First-principles data

formula, symmetry, method, remark, result
cubic Sc4Pt3Au, Im-3m, DFT-r2SCAN, -, calculated bandgap energy 0.00 eV
rhombohedral ordered RuTe1.75Se0.25(01-12), R3, DFT-r2SCAN, may be polar, surface formation energy 1.16 J/m^2